Crystal; Space group; Case; Method; Result
NaY3N3; P4/mmm; (001) surface; r2SCAN; surface energy 0.26 J/m²
CsAl₃Sb₂Te₂; P4₂/mmc; -; HSE06+D3; formation energy -0.54 eV per atom
Cu₃Ge₂Nb₂O₁₂; C2/m; -; r2SCAN+U; bulk modulus 232 GPa
Ga₅V₅O₂₀·H₂O; P1; -; r2SCAN; "density 2.79 g/cm³; energy above competing phases 44 meV/atom; cohesive energy 5.26 eV/atom"
AgZnTe₂; I4̄2d; -; r2SCAN; net magnetic moment 0.00 μB per atom
NaCa₂CoN₃; Cmcm; -; r2SCAN; net magnetic moment 0.00 μB per atom
K2Sr8Te9; P4/nmm; -; vdW-DF-cx; net magnetic moment 0.00 μB per atom
Rb₂ZnBe₂Te₄; Ibam; -; r2SCAN+rVV10; "density 4.73 g/cm³; energy above competing phases 24 meV/atom; cohesive energy 3.11 eV/atom"
AlGeTe; R3̄m; -; DD-r2SCANH with spin-orbit coupling; excess of the least direct gap over the band gap by DD-r2SCANH 0.00 eV
CrTiN2; R-3m; -; r2SCAN; net magnetic moment 0.51 μB per atom
shandite-type Ni₃Sn₂S₂; R3̄m; -; r2SCAN; net magnetic moment 0.00 μB per atom
Sc₂Ni₃ZnSb₃; Imm2; -; r2SCAN+rVV10; bulk modulus 114 GPa